First-principles data

tetragonal RbCsAg4P2 (space group No. 119)
functional: rev-vdW-DF2
m_h* (harmonic average over directions): 0.385 mₑ